We ran optB86b-vdW on K2CaI2Br2 [Cm] (remark: doubtful: it includes the strain energy of another functional's geometry) and found that its energy relative to the composition-weighted average of K<sub>2</sub>CaBr<sub>4</sub> and K<sub>2</sub>CaI<sub>4</sub> in their C2/m forms is 4.080 meV atom⁻¹.